When SrPb₂SiCl₂ (space group C2/m) is calculated with DFT-LDA, the V/N is 29.0 A^3/atom.
When In₃GaAlAs₅ (space group Cm) is calculated with GGA-PBEsol, the V/N is 25.9 A^3/atom.
We ran r2SCAN+rVV10 on Sn₆SSeTe₄ (space group P3m1) and found that its V/N is 29.6 A^3/atom.
We ran DFT-LDA on AlSCl (space group P3m1) and found that its V/N is 22.1 A^3/atom.
When MnFeB₂ (space group Imm2) is calculated with GGA-PBEsol, the V/N is 8.3 A^3/atom.
We ran SevenNet-l3i5 (machine-learned potential) on LuIrCoIn (space group F4̄3m) and found that its V/N is 17.1 A^3/atom.
We ran rev-vdW-DF2 on AuS₂I (space group C222₁) and found that its V/N is 29.5 A^3/atom.
We ran GGA-PBEsol on GaIn₄P₂As₃ (space group Imm2) and found that its V/N is 25.9 A^3/atom.
When MnInSi (space group Pmmm) is calculated with PET-OMat-S (machine-learned potential), the V/N is 17.9 A^3/atom.
When BaSrCu₄O₆ (space group C2/m) is calculated with r2SCAN meta-GGA, the V/N is 14.1 A^3/atom.
When InGa₄P₃As₂ (space group R3m) is calculated with r2SCAN meta-GGA, the V/N is 22.3 A^3/atom.
We ran PBEsol+D3 on rubidium hydrogen sulfide (RbHS) (space group P2₁/m) and found that its V/N is 24.9 A^3/atom.
We ran HSE06 hybrid DFT on Ti₄IrPd (space group P4/mmm) and found that its V/N is 15.5 A^3/atom.
When Si2S3O (space group C2) (+2% biaxial strain in the (010) plane) is calculated with HSE06 hybrid DFT, the V/N is 21.5 A^3/atom.
When HfZn (space group P4/mmm) is calculated with r2SCAN meta-GGA, the V/N is 17.6 A^3/atom.
When PtPd6Ag (space group Fm-3m) is calculated with SevenNet-l3i5 (machine-learned potential), the V/N is 15.7 A^3/atom.